Simulation summary

Formula  Space group  Case  Functional  Remark  Formation energy [eV/atom]  observed
Ag8Au2Sn2BiSb3  Fmm2  -  PET-MAD-S 1.6 (machine-learned potential)  -  0.12  -
ZrTi2GeO8  Cmm2  -  DFT (LDA)  doubtful: it includes the strain energy of another functional's geometry  -3.07  -
ordered Fe2Ga0.5Al2.5  #123  -  SevenNet-0 (machine-learned potential)  doubtful: it relaxed to a cell whose proportions differ from the given one's by over 8%  -0.33  -
CuCd2GaS4  #121  -  PET-OMat-S (machine-learned potential)  -  -0.59  -
Sc4TaP3N2  #44  -  DFT (LDA)  doubtful: it includes the strain energy of another functional's geometry  -1.58  -
LaTe2S  #63  sheet, 1-layer-thick film  MS0  doubtful: it includes the strain energy of another functional's geometry  -1.41  -
Ti6Al2C  #225  -  DFT (PBEsol)  -  -0.43  -
Bi2S3O12  C2/c  -  DFT (PBEsol)  -  -1.47  Bi2S3O12 (phase not stated): formation enthalpy -2544.3 kJ/mol (298 K)